optB86b-vdW on r2SCAN geometries run on V2N (space group P-31m), Pt migration by the interstitial mechanism (remark: not checked against measurements) finished: barrier to migration parallel to the (001) plane = 2.47 eV, E_m (3D) = 3.14 eV, solution energy at the highest saddle point, relative to bulk Pt = 7.07 eV
r2SCAN-D4//ωB97X-D3(BJ) run on the gas-phase protolysis WH2Cp2 + CH3CH(CH3)OH → WH(CH3CH(CH3)O)Cp2 + H2 (remark: the same calculation in ωB97M-V missed its lab check on transition metals' reaction enthalpies) finished: 298 K reaction enthalpy = 3.9 kJ mol⁻¹
rev-vdW-DF2 run on splitting of surface-bound SiH3Cl into adsorbed SiH2Cl and one hydrogen adatom on the silicon-terminated (112) face of tetragonal WSi2 precovered with 8.0 chlorine atoms per square nanometer, supercell area of 1.24 nm² (remark: the layer has a lower arrangement that the search missed; the surface itself rearranges; the layer rearranges into a higher form than its reference, and a lower one may exist; may include a further rebuilding of the surface) finished: d_TS(Si-H), breaking bond = 2.12 angstrom, ν_imag of the transition state (magnitude, slab frozen) = 286 cm⁻¹, Q_ads^TS (Bader, net) = -0.25 e, ZPE(TS) − ZPE(reactant state) = -0.07 eV
r²SCAN run on oxygen interstitial close to the amorphous HfO2/amorphous InGa3Zn2O8 interface, 3.4 Å past interface 2 into the amorphous HfO2, for q = +2 bound to 2 Hf + 1 O, for q = -2 bound to 3 Hf, E_F at the a-InGa3Zn2O8 valence-band edge, reference O2 molecules (remark: one site in one model; includes a wider rearrangement of the stack; not converged with the cell's size; not checked against measurements) finished: E_form(q = +1) = 0.37 eV
r2SCAN+rVV10//rev-vdW-DF2 run on Ni(dmap)2 adsorbed on Al/Ni-terminated NiAl(110) precovered with 7.3 CH3 per nm², 1.64 nm² cell, dmap: 1-dimethylamino-2-propoxide (remark: the same calculation in rev-vdW-DF2 missed its lab check on clean surfaces) finished: ΔE_ads (negative for stable adsorption) = -0.85 eV
r2SCAN on HSE06 geometries run on 2H-aluminum nitride, pair made of Sc replacing Al and Si replacing Al, charge 0, spin 1/2, about C1 symmetry, nucleus: Al with 4 N at 1.87 to 1.94 Å, 2.97 Å from the atom with the most spin (remark: the isotropic part lacks core polarization) finished: ²⁷Al isotropic hyperfine coupling constant = 3.07 MHz, ²⁷Al anisotropic hyperfine constant b (A∥ = a + 2b) = 6.50 MHz
r²SCAN run on Hf (hafnium) (space group P63/mmc), mode I cleavage on (0001), cleaved between atomic layers spaced 2.52 Å apart (remark: r2SCAN probably overstates the clean faces' magnetism) finished: max. atomic magnetic moment (rigid opening displacement δ = 1.9 Å) = 0.27 μB, max. atomic magnetic moment (rigid opening displacement δ = 2.6 Å) = 0.38 μB, max. atomic magnetic moment (rigid opening displacement δ = 3.6 Å) = 0.44 μB, largest magnetic moment on any atom after complete rigid separation = 0.47 μB
HSE06 on r2SCAN+rVV10 geometries run on wurtzite-type AlN with beryllium substituted on 12.5% and zirconium on 12.5% of the cation sites, 0 GPa, Al36Be6Zr6N48 quasirandom supercell, single configuration (remark: this method missed its lab check) finished: computed electronic band gap (counting any defect levels) = 3.38 eV
G0W0@ωB97X-D3(BJ)//ωB97X-D3(BJ) run on gaseous Si(NHSiMe3), name: (trimethylsilylamido)silicon (remark: not checked against measurements) finished: binding energy of occupied level 7 counted down from the HOMO, degenerate levels counted once = 11.7 eV, binding energy of occupied level 8 counted down from the HOMO, degenerate levels counted once = 13.1 eV, binding energy of occupied level 9 counted down from the HOMO, degenerate levels counted once = 13.7 eV, binding energy of occupied level 10 counted down from the HOMO, degenerate levels counted once = 14.0 eV, binding energy of occupied level 11 counted down from the HOMO, degenerate levels counted once = 14.5 eV, binding energy of occupied level 12 counted down from the HOMO, degenerate levels counted once = 14.8 eV
r²SCAN run on InN:O (P6₃mc) with [O] = 4.5×10²⁰ cm⁻³ (1.39% of N sites), periodically repeated neutral dopants, lattice constants fixed at the undoped r2SCAN values, no SOC (remark: the same calculation in HSE06 missed its lab check) finished: optical band gap widening (undoped host, same electron concentration, jellium background) = 1.351 eV, electron optical effective mass (undoped host, same electron concentration, jellium background) = 0.334 m0, unscreened plasma frequency of the undoped host with the same number of electrons in a jellium background = 1.36 eV
PBE0-D3(BJ)//ωB97X-D3(BJ) run on prereaction complex for the ligand exchange NbI5(g) + Al(CH3)2Cl(g) → NbClI4(g) + Al(CH3)2I(g), S = 0 (remark: not checked against measurements) finished: H − H(separated reactants) at 298 K = -42.1 kJ mol⁻¹
ωB97X-D3(BJ) run on gas-phase abstraction Ti(N(CH3)2)2Cl2 + H → Ti(N(CH3)2)2Cl + HCl finished: Hirshfeld partial charge on the Ti atom of the first product = 0.46 e, length of the newly formed H–Cl bond in the second product = 1.28 angstrom, MBO of the newly formed H–Cl bond in product 2 = 0.99